DFT results

With HSEsol, we obtain for O$_{7}$PbTi$_{3}$ in P2$_{1}$/m (-1% uniaxial strain along [100]) a computed bandgap of 3.21 eV.
Calculations on Ga2Al2N3Sb in Cm with DFT-LDA (remark: without LO-TO splitting) yield a highest Γ-point phonon frequency of 869 cm-1.
Calculations on GaAlSe3 in Cmc21 (+1.2% biaxial strain in the (010) plane) with r²SCAN+D3(BJ) yield a first-shell Al bond distance (max.) of 2.661 Å and a strain perpendicular to the (010) plane of -0.668 %.
Calculations on ordered Ga$_{0.4}$Al$_{0.6}$P$_{0.2}$As$_{0.8}$ in Imm2 (on the lattice of In2Al3PAs4) with evGW0@r²SCAN yield a computed smallest direct gap of 1.815 eV.
Calculations on GePb$_{2}$Pd$_{9}$ in P$\bar{3}$m1 with DFT (r2SCAN) yield a volume per atom of 16.3 Å³ per atom.
With rSCAN, we obtain for Mg$_{2}$NbO$_{3}$ in P$\bar{3}$m1 an average DOS within approximately ±0.2 eV of the Fermi level of 0.159 states/eV per atom.
Calculations on B$_{2}$Ni$_{3}$Y in P6/mmm (on the lattice of YRh3B2) with DFT (PBEsol) yield an average DOS within approximately ±0.2 eV of the Fermi level of 0.711 states/eV per atom, a Voigt–Reuss–Hill shear modulus of 52.25 GPa, a Hill-averaged Young's modulus of 130.7 GPa, a single-crystal elastic constant C11 of 142.4 GPa, a single-crystal elastic constant C12 of 33.41 GPa and a single-crystal elastic constant C13 of 76.26 GPa.
With MEAM (force field), we obtain for Mn3FeCo2 in P4/mmm a bulk modulus B$_{0}$ of 170 GPa.